First-principles data

Crystal; Symmetry; Case; Method; Remark; Net p spin on the atom (in its PAW sphere) [electrons]
monoclinic ZrO2; P21/c; Au on Zr's site, charge +2, spin 1/2, about C1 symmetry, nucleus: O with 1 Au at 2.04 Å and 3 Zr at 2.19 to 2.42 Å, 2.71 Å from the atom with the most spin; HSE06; -; 0.022
monoclinic HfO₂; -; substitutional La impurity at the Hf site, charge +2, spin 3/2, about C1 symmetry, nucleus: O with 3 Hf at 2.09 to 2.24 Å and 1 O at 2.31 Å, 8.01 Å from the atom with the most spin; HSE06; a lower, rearranged state exists; 0.352